First-principles data

Formula & Space group & Theory & Result \\
\hline
TaO₂At & Cmcm, #63 & r²SCAN+rVV10 shifted to the HSE06 gap & a-axis refractive index at 589 nm 3.29; nb(589 nm) 2.44; c-axis refractive index at 589 nm 2.54 \\
TaSbO₄ & P-1, #2 & r²SCAN shifted to the HSE06 gap & refractive index for 589 nm light polarised at an angle of 22° to the b-axis 2.24; principal refractive index at 589 nm (axis inclined 31° to c) 2.31; n(589 nm) at 32° from the a axis 2.37 \\